Calculated properties

Al on Si's site next to interstitial Co in diamond cubic Si (space group Fd-3m) (charge 0, spin 1, about C3v symmetry, nucleus: Si with 4 Si at 2.35 to 2.36 Å, 4.58 Å from the atom with the most spin, mean of 3 alike) was studied in HSE06 (remark: the isotropic part lacks core polarization), where its smallest-magnitude principal value of the ²⁹Si hyperfine tensor equals -3.60 MHz, its middle principal silicon-29 HFC value by magnitude equals -3.76 MHz and its largest-magnitude principal component of A(²⁹Si) equals -5.28 MHz.
N_i–N_i in 4H-silicon carbide (4H polytype, charge -1, spin 1/2, about C1 symmetry, nucleus: Si with 4 C at 1.90 to 1.99 Å and 1 N at 1.97 Å, 1.97 Å from the atom with the most spin) was studied in HSE06 (remark: this charge is never the stable one; the isotropic part lacks core polarization), where its smallest-magnitude principal value of the ²⁹Si hyperfine tensor equals 18.4 MHz, its middle principal silicon-29 HFC value by magnitude equals 24.7 MHz and its largest-magnitude principal component of A(²⁹Si) equals 25.8 MHz.